Simulation summary

Ga8Cu2Co3 (Cmmm) by DFT (r2SCAN) -> mean Bader charge on cobalt atoms -0.45 e, mean Bader charge on copper atoms -0.42 e, mean Bader charge on gallium atoms 0.27 e